crystal, system, theory, remark, largest free energy barrier at 25 °C measured from the reactants or any preceding minimum [kJ mol⁻¹], log10 of the reaction rate per bond in 1/s from the Eyring equation at 25 °C with 1 M etchant
F⁻-mediated aqueous-phase reaction of H2O with the silicon cluster model Si(SiH3)(OH)2-SiH3 that breaks the Si–Si bond, "3 additional explicit water molecules, 1 M etchant, associative mechanism", LC-ωPBE-D3(BJ)/SMD//B3LYP-D4, this method missed its lab check, 82.7, -1.7
hydrolytic Si–N scission by the acid H3O⁺(aq) in a Si(NHSiH3)(OH)2-NHSiH3 cluster representing silicon nitride, "3 additional explicit water molecules, 1 M etchant, associative mechanism", ωB97M-V/C-PCM//B3LYP-D4, this method missed its lab check; ωB97M-V's Si-N barriers are far below those from measured etch rates, 47.9, 4.4